Calculated properties

With r²SCAN with HSE06 band edges, we obtain for Ir on Nb's site in B-Nb2O5 (C2/c) an E_ZPL (electron capture, initial charge +1) of 2.13 eV, a reorganisation energy λ for electron capture by a centre of charge +1 of 0.60 eV, an average phonon energy for electron capture in charge state +1 of 80 meV, a lower bound on the Huang–Rhys factor S for electron capture in charge state +1 of 7.6, a classical barrier for nonradiative electron capture in the +1 charge state of 0.96 eV and an emission linewidth at 300 K for electron capture by the +1 charge state of 0.54 eV.
With DD-RSH-CAM, we obtain for interstitial Au in rutile GeO2 (P42/mnm) (remark: a lower state may be missing; this method missed its lab check on levels) an E_ZPL (electron capture, initial charge +3) of 3.19 eV, a reorganisation energy λ for electron capture by a centre of charge +3 of 1.80 eV, an average phonon energy for electron capture in charge state +3 of 69 meV, a lower bound on the Huang–Rhys factor S for electron capture in charge state +3 of 25.9, a classical barrier for nonradiative electron capture in the +3 charge state of 0.27 eV and a PL band maximum ħω_max for radiative capture of a CBM electron in charge state +3 of 1.38 eV.
Calculations on Pd in an interstitial position in alpha-GeSe with r²SCAN+rVV10 with HSE06 band edges (remark: a lower state may be missing; a charge may not be stable) yield an E_ZPL (electron capture, initial charge +1) of 1.02 eV.
Calculations on a W dopant on a Zn site in ordered Mg0.5Zn0.5Se (P-4m2, #115) (ordered alloy) with DD-RSH-CAM yield an E_ZPL (electron capture, initial charge +2) of 2.15 eV, a reorganisation energy λ for electron capture by a centre of charge +2 of 0.51 eV, an average phonon energy for electron capture in charge state +2 of 28 meV, a lower bound on the Huang–Rhys factor S for electron capture in charge state +2 of 18.4, a classical barrier for nonradiative electron capture in the +2 charge state of 1.33 eV and a PL band maximum ħω_max for radiative capture of a CBM electron in charge state +2 of 1.64 eV.
With r²SCAN+rVV10 with HSE06 band edges, we obtain for P in an interstitial position in ordered GeSe0.75S0.25 (P-1, #2) (ordered alloy) (remark: a lower state may be missing) an E_ZPL (electron capture, initial charge +2) of 1.27 eV, a reorganisation energy λ for electron capture by a centre of charge +2 of 0.26 eV, an average phonon energy for electron capture in charge state +2 of 21 meV, a lower bound on the Huang–Rhys factor S for electron capture in charge state +2 of 12.0, a classical barrier for nonradiative electron capture in the +2 charge state of 1.01 eV and an emission linewidth at 300 K for electron capture by the +2 charge state of 0.28 eV.
Calculations on interstitial N in MgZn7Se8 (F-43m) (an ordered alloy) with DD-RSH-CAM (remark: a lower state may be missing; this method missed its lab check on levels) yield a ZPL position for hole capture by a center of charge -1 of 2.15 eV, a reorganization energy for hole capture by the q = -1 defect of 0.95 eV, a mean phonon energy ħω for hole capture at q = -1 of 31 meV, a classical NMP hole-capture barrier (initial charge state -1) of 0.38 eV, an emission peak energy for radiative hole capture in charge state -1 of 1.20 eV and an emission linewidth at 300 K for hole capture by the -1 charge state of 0.55 eV.
With DD-RSH-CAM, we obtain for an Au dopant on an Al site in ordered Sc0.125Al0.875N (Cm, #8) (ordered alloy, Wyckoff position 2a, coordinated by 4 N at an average distance of 1.91 Å) an E_ZPL (electron capture, initial charge -1) of 3.06 eV, a reorganisation energy λ for electron capture by a centre of charge -1 of 0.60 eV, an average phonon energy for electron capture in charge state -1 of 78 meV, a lower bound on the Huang–Rhys factor S for electron capture in charge state -1 of 7.6, a classical barrier for nonradiative electron capture in the -1 charge state of 2.54 eV and a PL band maximum ħω_max for radiative capture of a CBM electron in charge state -1 of 2.46 eV.
With r²SCAN+rVV10 with HSE06 band edges, we obtain for Mn in an interstitial position in cristobalite-like GeSe2 (I-42d, #122) (remark: a lower state may be missing) a ZPL position for hole capture by a center of charge 0 of 1.24 eV, a reorganization energy for hole capture by the q = 0 defect of 0.77 eV, a mean phonon energy ħω for hole capture at q = 0 of 12 meV, a lower limit on the Huang–Rhys factor for hole capture by a center of charge 0 of 64.0 and a classical NMP hole-capture barrier (initial charge state 0) of 0.07 eV.
Calculations on a Ti dopant on an Al site in ordered AlSb0.125As0.875 (F-43m, #216) (ordered alloy, 16e site, 4 As neighbours at a mean 2.48 Å) with DD-RSH-CAM (remark: this method missed its lab check on levels) yield a ZPL position for hole capture by a center of charge -1 of 1.31 eV, a reorganization energy for hole capture by the q = -1 defect of 0.15 eV, a mean phonon energy ħω for hole capture at q = -1 of 37 meV, a lower limit on the Huang–Rhys factor for hole capture by a center of charge -1 of 4.1, a classical NMP hole-capture barrier (initial charge state -1) of 2.20 eV and an emission peak energy for radiative hole capture in charge state -1 of 1.15 eV.
With DD-RSH-CAM, we obtain for interstitial Ru in rutile MgF2 (P42/mnm) (remark: a lower state may be missing; this method missed its lab check on levels) an E_ZPL (electron capture, initial charge +3) of 7.81 eV, a reorganisation energy λ for electron capture by a centre of charge +3 of 1.87 eV, a PL band maximum ħω_max for radiative capture of a CBM electron in charge state +3 of 5.94 eV and an emission linewidth at 300 K for electron capture by the +3 charge state of 0.86 eV.
Calculations on a Cr dopant on a Ta site in Aurivillius-phase SrBi2Ta2O9 (Cmc21, #36) with r²SCAN with HSE06 band edges (remark: a charge may not be stable; this method missed its lab check on levels) yield an E_ZPL (electron capture, initial charge 0) of 1.98 eV, a reorganisation energy λ for electron capture by a centre of charge 0 of 0.94 eV, an average phonon energy for electron capture in charge state 0 of 74 meV, a classical barrier for nonradiative electron capture in the 0 charge state of 0.28 eV and an emission linewidth at 300 K for electron capture by the 0 charge state of 0.66 eV.
Calculations on Mn in an interstitial position in zinc-blende BP with r²SCAN with HSE06 band edges (remark: a lower state may be missing) yield a ZPL position for hole capture by a center of charge -1 of 1.50 eV, a reorganization energy for hole capture by the q = -1 defect of 0.12 eV, a mean phonon energy ħω for hole capture at q = -1 of 56 meV, a lower limit on the Huang–Rhys factor for hole capture by a center of charge -1 of 2.2, a classical NMP hole-capture barrier (initial charge state -1) of 3.87 eV and an emission linewidth at 300 K for hole capture by the -1 charge state of 0.22 eV.